At the DFT-LDA level, triclinic C10H14FeN4O12 (P-1) shows a largest spin moment on one atom of 3.578 μB.
According to HSE06 hybrid DFT, ZrVS2 (Pmma) (on the lattice of ZrTiS2) has a largest spin moment on one atom of 2.248 μB.
According to r2SCAN meta-GGA, monoclinic CdMnSe2 (Cm) ((001)-plane biaxial strain: -1.6%) has a largest spin moment on one atom of 4.370 μB, an energy relative to the unstrained cell of 3.666 meV/atom and a mean in-plane stress, positive in tension of -1.357 GPa.
According to r2SCAN meta-GGA, cubic CoCuBi (F-43m) has a largest spin moment on one atom of 1.678 μB.